Calculated properties

Crystal & Space group & System & Theory & Substitutional energy [eV] \\
\hline
CaPd3Si2 & Imm2 & Hf substituting for Ca (site 2 of 2), 1 in 6 & MACE-MPA-0 (machine-learned potential) & 1.32 \\